According to r2SCAN, monoclinic BeMnF₆ in P2₁/c (remark: the magnetic order is undecided) has a magnetization M of 0.4 μ_B/atom.
At the r2SCAN level, tetragonal Mn₂IrAl in I4̄m2 shows a magnetization M of 0.0 μ_B/atom.
At the r2SCAN level, hexagonal Zn₂AuInO₄ in P6̄m2 shows a magnetization M of 0.0 μ_B/atom.
According to r2SCAN, orthorhombic Ba₂ZnMoO₆ in Pmc2₁ has a magnetization M of 0.0 μ_B/atom.
At the r2SCAN level, tetragonal V₂CuSn in I4/mcm shows a magnetization M of 0.0 μ_B/atom.
According to r2SCAN+rVV10, MgTiTe in P4/nmm (remark: the magnetic order is undecided) has a magnetization M of 0.0 μ_B/atom.
According to r2SCAN+rVV10, triclinic In₁₁C₂₀F₁₇ in P1 has a magnetization M of 0.0 μ_B/atom.
At the r2SCAN+rVV10 level, tetragonal YAuF₆ in P4/ncc shows a magnetization M of 0.0 μ_B/atom.
At the r2SCAN+U level, monoclinic AgCu₃MnTeO₆ in C2 shows a magnetization M of 0.0 μ_B/atom.
At the r2SCAN+rVV10 level, trigonal GaSnSbSe₅ in P3m1 shows a magnetization M of 0.0 μ_B/atom.
According to r2SCAN+U, triclinic MnAuF₃ in P1 (remark: the magnetic order is undecided) has a magnetization M of 0.8 μ_B/atom.
At the r2SCAN+rVV10 level, orthorhombic Cr₂Si in Pmmn shows a magnetization M of 0.0 μ_B/atom.